Computed values

| Crystal | Symmetry | Case | Functional | Remark | Result | experiment |
|---|---|---|---|---|---|---|
| perovskite SrTiO3 with 1 Zr for Ti in 4 formula units | - | (001) film at +3% biaxial strain, space group P1 | HSE06 on r2SCAN+rVV10 geometries | not checked against measurements; for one orientation of the dopants; its symmetry isn't settled | calculated energy band gap 4.23 eV | - |
| Ba-substituted Ruddlesden-Popper Sr2TiO4 (4 Ba on Sr sites per 4 f.u.) | - | lowest arrangement found, stress-free, space group P4/nmm | DD-PBE0 on r2SCAN+rVV10 geometries | not checked against measurements | calculated energy band gap 3.72 eV | - |
| orthorhombic strontium stannate | Pnma | - | HSE06 on r2SCAN+rVV10 geometries | - | calculated energy band gap 3.63 eV | band gap = 4.16 eV |
| polar orthorhombic (Pca21) Hf0.5Zr0.5O2 with Y on 3.12% of the cation sites and Ta on 3.12% of the cation sites | - | stress-free, one quasi-random Hf15Zr15YTaO64 cell | r2SCAN+rVV10 | not checked against measurements | calculated energy band gap (counting any defect levels) 4.20 eV | - |
| wurtzite GaN with Sr on 12.5% of the cation sites and Zr on 12.5% of the cation sites | - | stress-free, one quasi-random Ga36Sr6Zr6N48 cell | HSE06 | this method missed its lab check | calculated energy band gap (counting any defect levels) 2.01 eV | - |
| bilayer of MoSSe (S-Mo-Se from the bottom) in AbA BcB stacking | - | sites lettered from the bottom, anions in capitals | rev-vdW-DF2 | not checked against measurements | calculated energy band gap 0.91 eV | - |
| polar Pca2₁ ZrO2 containing Sb on 12.5% of cation sites together with compensating O-site vacancies on 3.12% of O sites | - | stress-free, one quasi-random Zr28Sb4O62 cell, lowest unconstrained path found for polarization reversal in 32 formula units | HSE06 on r2SCAN+rVV10 geometries | - | calculated energy band gap (at the transition state) 3.26 eV | - |
| polar orthorhombic (Pca21) HfO2 with Ba on 3.12% of the cation sites and Nb on 6.25% of the cation sites | - | stress-free, one quasi-random Hf29Nb2BaO64 cell | LDA | not checked against measurements | calculated energy band gap (counting any defect levels) 2.77 eV | - |
| strontium-doped zinc blende ZnO, 16.7 at.% on the cation sublattice | - | stress-free, one quasi-random Zn40Sr8O48 cell | HSE06 on r2SCAN+rVV10 geometries | this method missed its lab check | calculated energy band gap (counting any defect levels) 2.79 eV | - |
| Ti-site co-substituted SrTiO3 perovskite (1 Ga + 1 Ta, 8-f.u. cell) | - | lowest arrangement found, stress-free, space group R3 | HSE06 on r2SCAN+rVV10 geometries | not checked against measurements | calculated energy band gap 3.49 eV | - |
| Ca-doped polar orthorhombic (Pca2_1) ZrO2 with Ca on 3.12% of cation sites, compensating vacancies on 1.56% and uncompensated vacancies on 1.56% of the O sites | - | stress-free, one quasi-random Zr31CaO62 cell | r2SCAN+rVV10 | not checked against measurements | calculated energy band gap (counting any defect levels) 1.62 eV | - |
| layered hexagonal (held flat) ZnO with Na on 25% of the cation sites and Ga on 25% of the cation sites | - | stress-free, one quasi-random Zn24Na12Ga12O48 cell | HSE06 on r2SCAN+rVV10 geometries | this method missed its lab check | calculated energy band gap (counting any defect levels) 2.06 eV | - |
| zinc blende ZnO with uncompensated vacancies on 2.08% of the O sites | - | stress-free, Zn48O47 cell | HSE06 on r2SCAN+rVV10 geometries | this method missed its lab check | calculated energy band gap (counting any defect levels) 2.41 eV | - |
| 5-layer stack of GaS in AbbA CaaC AbbA CaaC AbbA stacking | - | sites lettered from the bottom, anions in capitals | HSE06 on r2SCAN+rVV10 geometries | not checked against measurements | calculated energy band gap 2.52 eV | - |
| ZrO2 in the tetragonal P42/nmc phase with 6.25% germanium substitution on the cation sublattice | - | clamped to the polar phase's (111) plane at +3% biaxial strain, in its own lowest orientation, one quasi-random Zr30Ge2O64 cell | LDA | not checked against measurements; the tetragonal cell is distorted, and is tetragonal only on average | calculated energy band gap (counting any defect levels) 4.06 eV | - |
| AlN:Sc (layered hexagonal, planarity enforced, 16.7% of all cation sites, alternate (0001) planes doped) | - | stress-free, Al40Sc8N48 cell | HSE06 on r2SCAN+rVV10 geometries | this method missed its lab check | calculated energy band gap (counting any defect levels) 3.82 eV | - |